First-principles data

Within optB88-vdW on rev-vdW-DF2 geometries, an ordered monolayer of the phosphonic acid C8H19O3P (R-PO(OH)2 → RPO3H* + ½ H2, R = octyl) on (110) face of bare niobium (grafting density 3.72 molecules/nm², 2 per simulation cell) (remark: this kind of calculation missed its lab check; such changes were mostly too negative; noisy by about 0.05 eV) is found to have a ΔWF upon coating of -1.98 eV.

Within r2SCAN + one-dimensional multiphonon theory with HSE06 coupling, Cr at the Ge position in rutile GeO2 [P42/mnm, no. 136] (total magnetic moment 2 μB for q = 0 and 3 μB for q = -1) (remark: from an extrapolated curve; other routes probably dominate; such values missed their lab check badly, and real capture can be far faster) is found to have a σ_p (direct multiphonon, 300 K, q = -1) of 1.1e-14 cm².

the homogeneous gas-phase protolytic reaction between Ir(OH)3F3 and H2O producing Ir(OH)4F2 and HF was studied in ωB97M-V//ωB97X-D3(BJ) (remark: this method missed its lab check on activation energies; strong spin-orbit coupling is left out), where its enthalpic barrier on the quartet potential energy surface at 298 K with respect to infinitely separated reactants equals 132.4 kJ/mol.

Within HSE06, Li on Ga's site next to interstitial H in wurtzite GaN [P63mc] (charge +1, spin 1, about Cs symmetry, nucleus: Li with 4 N at 1.91 to 2.25 Å, 1 H at 2.01 Å and 3 Ga at 2.55 to 2.59 Å, part of the defect, 2.05 Å from the atom with the most spin) is found to have an isotropic HFCC of ⁷Li of 8.87 MHz, a ⁷Li dipolar hyperfine coupling T (A∥ = a_iso + 2T) of 2.26 MHz, a ⁷Li quadrupolar coupling constant C_Q of 0.27 MHz, an asymmetry of the EFG tensor of 0.65, a Voronoi atomic spin population ρ of 0.074 electrons and a s-orbital spin population in the atom's PAW sphere of 0.002 electrons.

The reaction O-Ge(OMe)3* + H2O → O-Ge(OH)(OMe)2* + MeOH (co-reactant's ligand exchange; following O-H* + Ge(OMe)4 → O-Ge(OMe)3* + MeOH; the grafted Ge is bonded to one O of the surface) on α-cristobalite SiO2(101) surface with 4.9 single silanol groups/nm² (1.63 nm² supercell) was studied in transition-state theory on HSE06-D3(BJ)//r2SCAN+rVV10 with a CCSD(T) cluster correction (remark: r2SCAN+rVV10 missed its lab check on barriers; a higher saddle may lie on the way; this method's largest rise lies between other states), where its log10 of the rate constant (s⁻¹) for reaction from the adsorbed state at 300 °C equals 4.7 and its log10 of the rate constant (s⁻¹) for reaction from the adsorbed state at 400 °C equals 5.9.

Cr at the La position in A-La2O3 (total magnetic moment 1 μB for q = +2 and 2 μB for q = +1) was studied in DD-r2SCAN (remark: such barriers missed their lab check, and real ones can be far lower), where its classical e⁻ capture barrier (CCD curve crossing, q_initial = +2) equals 2.13 eV and its electron capture barrier from Marcus theory (initial charge state +2) equals 2.05 eV.

Within PW6B95-D3(BJ)//ωB97X-D3(BJ), the reactant complex of the gas-phase oxidative addition Rh(hfac)(CO)2 + N2H4 → Rh(hfac)(NH2)2(CO)2 (singlet; hfac: hexafluoroacetylacetonate) (remark: not checked against measurements) is found to have a ΔH(298 K) relative to separated reactants of -27.6 kJ/mol.

Interstitial H next to interstitial O in β-Ga2O3 [C2/m] (net spin 1 μB at charge 0 and 0 μB at charge -1, in a metastable form at charge -1) was studied in r2SCAN + one-dimensional multiphonon theory with HSE06 coupling (remark: one charge is never the lowest (negative U); the carrier changes its orbital on the way; depends on where the coupling is taken; such values missed their lab check badly, and real capture can be far faster), where its direct multiphonon electron capture cross-section at 300 K, charge state 0 equals 5.9e-17 cm².

CaTiO3 perovskite, Ca site shared with 1 Bi and 1 K per 8 formula units (lowest-energy ordering found, stress-free Pmm2 structure) was studied in r2SCAN+rVV10 (remark: not checked against measurements; functionals give different space groups), where its O contribution to the valence band maximum equals 0.97 and its fraction of Ti character at the bottom of the conduction band equals 0.95.

A Zn atom (bonded to 4 O; 3.44 Å from the defect) at interstitial H (charge +1; as a hydroxyl; nearest metals Ga at 2.5 Å, In at 2.5 Å, Ga at 2.8 Å, Zn at 2.9 Å and In at 2.9 Å) in a-InGaZnO (In:Ga:Zn = 2:1:3) was studied in LAK on r2SCAN geometries (remark: such values missed their lab check; a learned potential made the glass), where its ⁶⁷Zn quadrupole coupling constant (C_Q) equals 24.4 MHz.

Within HSE06 band edges on the r2SCAN+rVV10 line-up, a capacitor at V = 0 (film: wurtzite Ga0.67Sc0.33N (0001), both electrodes: VN (111) with N termination) (film thickness 8 cation planes, less abundant cation ordered in zigzag chains, rock-salt-structured VN strained in-plane to match the film, atomically sharp interfaces, single-domain state) (remark: this method missed its lab check; an electrode reconstructed) is found to have a Φ_n (P pointing away from the interface) of 2.95 eV, an electron Schottky barrier height with polarization pointing toward the interface of 2.59 eV, a Schottky barrier for holes Φ_Bp (P away from the contact) of 1.34 eV and a hole barrier Φ_h at the interface with positive bound polarization charge of 1.69 eV.

the aqueous cleavage of the Si-Ge bond of Si(OH)-Ge at a corner of a ten-atom cage cut from silicon and capped with H, as on a (111) face, with Si elsewhere (a cluster model of SiGe) by OH⁻ (direct reaction in 1 M etchant without forming an adduct, 3 extra explicit solvent waters) was studied in ωB97M-V/SMD//B3LYP-D4 (remark: this method missed its lab check), where its electronic complexation energy (reactant complex minus separated reactants) equals -84.4 kJ/mol, its electronic energy of the first transition state relative to the separated reactants (Si-O forms, Si-Ge breaks and H transfer) equals -32.4 kJ/mol, its electronic energy ΔE of the intermediate (scissile bond broken, incoming group attached to the center) with respect to the free reactants equals -89.8 kJ/mol, its electronic energy of the second saddle point (H transfer) relative to the separated-reactant asymptote equals -47.8 kJ/mol and its E_el(product complex) − E_el(separated reactants) equals -129.5 kJ/mol.

Mg at the Zr position neighboring C at the O position in monoclinic ZrO2 [P21/c, no. 14] (charge 0, spin 1, on the O site with 3 Zr at a mean 2.09 Å, about C1 symmetry, nucleus: Mg with 6 O at 2.00 to 2.34 Å and 1 C at 2.40 Å, part of the defect, 2.4 Å from the atom with the most spin) was studied in DD-PBE0 on HSE06 geometries (remark: the isotropic part lacks core polarization), where its isotropic hyperfine constant a(²⁵Mg) equals 1.04 MHz and its b(²⁵Mg) = (A∥ − a)/2 equals -0.28 MHz.

Within HSE06 on r2SCAN geometries, BAs (F-43m) with Si on 3.12% of the As sites (1.1×10²¹ cm⁻³) (periodic array of neutral dopants, at the undoped r2SCAN lattice, no spin-orbit coupling) (remark: not checked against measurements) is found to have a scattering potential of the dopant for valence band holes (product of cell volume and r.m.s. matrix element, wave vector change 0.66 Å⁻¹, 0.48 eV from the band edge) of 43 eV Å³.

Within LAK on r2SCAN geometries, S-doped AlAs (F-43m, 6.8×10²⁰ cm⁻³, 3.12% of As sites substituted) (periodically repeated neutral dopants, lattice constants fixed at the undoped r2SCAN values, no SOC) (remark: not checked against measurements) is found to have a change in VBM energy due to doping, with the host atom cores as reference of -0.058 eV, a Bloch spectral weight of the VB edge of 97 %, a VBM weight on S of 0.8 %, a shift of the conduction band minimum on doping, referenced to the host atomic cores of -0.044 eV, a retained spectral weight at the conduction band minimum (CBM) of 96 % and a S character of the CBM of 3.3 %.

A Zn atom (neighbours O at 1.89, 2.00 and 2.02 Å; H at 1.65 Å; nearest metal Zn at 2.90 Å; 1.65 Å from the defect) at an O vacancy holding one H (charge +1; as H on metal; the missing O was bonded to 1 In, 1 Ga and 2 Zn; nearest metals Zn at 1.9 Å, Zn at 2.0 Å, Ga at 2.4 Å, In at 2.4 Å and Zn at 2.9 Å) in a-InGaZnO (In:Ga:Zn = 1:3:6) was studied in r2SCAN ΔSCF (remark: not checked against measurements; a learned potential made the glass; without the cell's charged background, about 0.2 eV higher per unit of positive charge), where its Zn 2p chemical shift in binding energy, referenced to the average of all Zn sites in the defect-free film equals 0.53 eV.